Simulation summary

germanium-I, carbon-vacancy complex, M_tot = 2 μ_B at q = -2, M_tot = 1 μ_B at q = -3; DFT (r2SCAN) (remark: the spin is unsure; depends on the cell's size; one charge would lose its carrier to a band; such values missed their lab check); energy released on relaxing charge state -2 from the equilibrium geometry of charge state -3 to its own 0.04 eV; Huang–Rhys factor on the q = -2 potential energy surface, starting from the q = -3 structure 3.1; effective vibrational energy ħΩ of the charge -2 state along the -2/-3 configuration coordinate 13 meV; energy released on relaxing charge state -3 from the equilibrium geometry of charge state -2 to its own 0.05 eV; Huang–Rhys factor on the q = -3 potential energy surface, starting from the q = -2 structure 3.3; effective vibrational energy ħΩ of the charge -3 state along the -2/-3 configuration coordinate 14 meV